Simulation summary

crystal; case; functional; remark; electric quadrupole interaction constant C_Q(⁶⁷Zn) [MHz]; electric-field-gradient (EFG) asymmetry η
amorphous InGaZnO4 (cooled at 270 K/ps); "Zn atom (bonded to 4 O; 3.35 Å from the defect) at interstitial H (charge -1; as a hydroxyl; nearest metals Zn at 2.5 Å, Ga at 2.6 Å, Zn at 2.6 Å, Ga at 2.8 Å and In at 2.8 Å)"; r²SCAN; "such values missed their lab check; a learned potential made the glass; it may ionize in a larger cell; metals trap two of the electrons, and in HSE06 such forms are almost never as stable as charge +1"; 19.2; 0.71